Computed values

Formula & Symmetry & Method & Remark & Calculated bandgap energy [eV] \\
\hline
NiCuCa$_{2}$Ge$_{2}$ & P$\bar{4}$m2 & AM05 & - & 0.00 \\
Sn2GeSi9 & P3m1 & HISS & doubtful & 0.22 \\